SrZnB2O5 [C2]
functional: r2SCAN+rVV10
shear modulus μ: 32 GPa
Young's modulus (Y): 83 GPa

ZrMoO4 [I41/amd]
functional: r2SCAN+U+rVV10
shear modulus μ: 142 GPa
Young's modulus (Y): 364 GPa

BaIrAs [P213]
functional: r²SCAN
shear modulus μ: 28 GPa
Young's modulus (Y): 75 GPa

beta-NaVO3 [Pnma]
functional: r2SCAN+rVV10
shear modulus μ: 24 GPa
Young's modulus (Y): 60 GPa

Sc5Ga2Sb [Cmcm]
functional: r2SCAN+rVV10
shear modulus μ: 60 GPa
Young's modulus (Y): 145 GPa

Mg3ZrZn4 [P4/mmm]
functional: r²SCAN
shear modulus μ: 46 GPa
Young's modulus (Y): 114 GPa

La3O3(PO4) [C2/m]
functional: r²SCAN
shear modulus μ: 38 GPa
Young's modulus (Y): 97 GPa

ordered Hf0.5Zr0.5N [R-3m]
functional: r²SCAN
shear modulus μ: 160 GPa
Young's modulus (Y): 400 GPa

Li5Ni3Mn2O10 [P1]
functional: r2SCAN+U
shear modulus μ: 80 GPa
Young's modulus (Y): 200 GPa

Sr6BiAl(BO3)6 [R-3]
functional: r²SCAN
shear modulus μ: 46 GPa
Young's modulus (Y): 117 GPa

HgCdTeS [R3m]
functional: r2SCAN+rVV10
shear modulus μ: 13 GPa
Young's modulus (Y): 37 GPa

stannite Cu2HgSiTe4 [I-42m]
functional: r2SCAN+rVV10
shear modulus μ: 24 GPa
Young's modulus (Y): 63 GPa

Ti3InC2 [P63/mmc]
functional: r²SCAN
shear modulus μ: 122 GPa
Young's modulus (Y): 293 GPa

eta-Nb3Fe3N
functional: r2SCAN+rVV10
shear modulus μ: 120 GPa
Young's modulus (Y): 304 GPa

ordered HfAs0.5P0.5 [P63/mmc]
functional: r²SCAN
shear modulus μ: 77 GPa
Young's modulus (Y): 195 GPa

Mn3Co20B6 [Fm-3m]
functional: r²SCAN
shear modulus μ: 109 GPa
Young's modulus (Y): 277 GPa

CuMnTiS4 [Imma]
functional: r²SCAN
shear modulus μ: 34 GPa
Young's modulus (Y): 91 GPa

Sr5Au2Bi5 [C2/m]
functional: r2SCAN+rVV10
shear modulus μ: 17 GPa
Young's modulus (Y): 45 GPa

TlBi16Sc15O48 [R3]
functional: r²SCAN
shear modulus μ: 40 GPa
Young's modulus (Y): 104 GPa

RaZn(CO3)2 [R-3]
functional: r²SCAN
shear modulus μ: 26 GPa
Young's modulus (Y): 69 GPa

AuSn2P [R-3m]
functional: r²SCAN
shear modulus μ: 38 GPa
Young's modulus (Y): 98 GPa

GdFe4Al8 [I4/mmm]
functional: r²SCAN
shear modulus μ: 89 GPa
Young's modulus (Y): 214 GPa

CoIn3 [P42/mnm]
functional: r²SCAN
shear modulus μ: 48 GPa
Young's modulus (Y): 121 GPa

YZrNi8B2 [P6/mmm]
functional: r²SCAN
shear modulus μ: 87 GPa
Young's modulus (Y): 226 GPa

MgIrB [P6222]
functional: r2SCAN+rVV10
shear modulus μ: 81 GPa
Young's modulus (Y): 213 GPa

Hf5Ir3 [P6122]
functional: r²SCAN
shear modulus μ: 54 GPa
Young's modulus (Y): 146 GPa

AuScO2 [R-3m]
functional: r²SCAN
shear modulus μ: 44 GPa
Young's modulus (Y): 121 GPa

MgPdSn [F-43m]
functional: r²SCAN
shear modulus μ: 31 GPa
Young's modulus (Y): 82 GPa

Zr3C2 [C2/m]
functional: r²SCAN
shear modulus μ: 114 GPa
Young's modulus (Y): 279 GPa

Gd5Pb3 [P63/mcm]
functional: r2SCAN+rVV10
shear modulus μ: 36 GPa
Young's modulus (Y): 89 GPa

La3SnTe2 [C2/c]
functional: r2SCAN+rVV10
shear modulus μ: 31 GPa
Young's modulus (Y): 78 GPa

PbCd6O8 [Fm-3m]
functional: r²SCAN
shear modulus μ: 48 GPa
Young's modulus (Y): 127 GPa